Simulation summary

According to DFT-PBEsol, diffusion of carbon along the Σ3 (112)[1-10] symmetrical tilt grain boundary in body-centered cubic tungsten (remark: the same calculation in r2SCAN missed its lab check) has an energy of the segregated solute minus that at its most stable site in bulk W of -1.67 eV.